DFT results

Within r²SCAN+U+rVV10 shifted to the HSE06 gap, Rb2MoI2Cl4 (I4/mmm) is found to have a n(E ⊥ c) at 589 nm of 2.06 and a c-axis refractive index at 589 nm of 2.19.
Pd3Al (No. 140) was studied in r2SCAN, where its optical dielectric constant (real part, 633 nm) equals -3.1 and its imaginary part of the dielectric function at 633 nm equals 23.